DFT results

Within HSE06 on r²SCAN geometries, a Ga atom (bonded to 4 O at 1.79 to 1.89 Å) (the lower in coupling of 2 such) in amorphous InGaZnO4 cooled from the melt at 270 K/ps (defect-free, quenched sample 2) (remark: such values missed their lab check; a learned potential made the glass) is found to have a nuclear quadrupole coupling constant C_Q of ⁷¹Ga of 16.4 MHz.